Computed values

Compound & System & Method & Remark & per-cell infrared absorption intensity summed over x and y in the surface plane [km/mol] \\
\hline
amorphous SiO$_2$ with a surface OH density of 4.1 nm⁻² & band of the rock of CH2 bonded to two C (mixed with the rock of CH3 bonded to C; one mode per cell) at the reacting site before the step O-H* + O-Ru(EtCp)* → (O)2Ru* + EtCpH (earlier: Ru(EtCp)(dmpd) binds at O-H and loses dmpd as Hdmpd; dmpd = 2,4-dimethylpentadienyl), A$_{cell}$ = 1.5 nm² & DFT-PBEsol & not checked against measurements; one small patch, and a learned potential made the glass; rough, from few k-points & 43 \\